Calculated properties

Ba3Ga3N5 (C2/c), (100) surface, ending in Ba over Ba and 2 N
functional: DFT-r2SCAN
Ba surface-atom displacement along the outward normal, referenced to the slab center: -0.16 Å

cubic yttrium oxide (Ia-3, no. 206), Si on the Y site neighboring Si on the Y site (Si_Y–Si_Y)
functional: DFT-HSE06
remark: the host may rearrange around Si_Y–Si_Y(0)
pairing energy (positive means attraction) for neutral pair from neutral constituents: 1.67 eV